{"formula": "V4N3", "sg": "I4/mmm", "xc": "r2SCAN", "density of states at the Fermi level [per eV per atom]": 0.55}